Simulation summary

PdAuAg6 [P4/mmm], neutral Au-on-Pd antisite, 32-atom cell, from the pure elements by PET-MAD-S 1.6 (machine-learned potential) => formation energy 0.08 eV
4H-CSi, neutral missing C atom (v(C)) (site 1 of 2), 32-atom cell, C-rich by PBEsol => formation energy 3.98 eV
galena (PbS), neutral interstitial Li (Li(i)), 32-atom cell, Pb-rich by PBE (remark: doubtful) => formation energy -0.36 eV
CGa2O [P3m1], neutral Ga interstitial (Ga(i)), 36-atom cell, from the pure elements by MACE-MPA-0 (machine-learned potential) => formation energy 1.63 eV